amorphous Si3N4 slab terminated by NH2 (4.3 nm⁻²) and NH (4.3 nm⁻²), surface N atom (bonded to H and 2 Si, and to In of the adsorbate; 0.8 Å below the adsorbate-free surface's top heavy atom) beside reacted InMe3 (split into C2H6In (on N) and CH3 (on Si)), surface coverage 0.86 nm⁻²; r2SCAN ΔSCF on r2SCAN+rVV10 geometries (remark: its lab check passed, but had no case like this; one small patch, and a learned potential made the glass; the surface is metastable, as it has a lower form; other products may be lower); E_B(N 1s) (adsorbate-free surface E_vac = 0, calibrated to one experimental line): 402.21 eV; N 1s binding energy shift relative to the substrate peak: 1.19 eV; N 1s core-level shift excluding final-state screening, relative to the same line of the substrate: 1.12 eV; ΔBE_final(N 1s) vs. substrate peak: 0.07 eV
BuOH adsorbed on α-cristobalite SiO2(101) with 2.4 OSiMe3 and 2.4 OH per nm², not dissociated, surface concentration 0.61E14 cm-2; HSE06-D3//r2SCAN+rVV10 (remark: not checked against measurements; one of several forms of this termination); energy of adsorption, negative when adsorption is favorable: -0.85 eV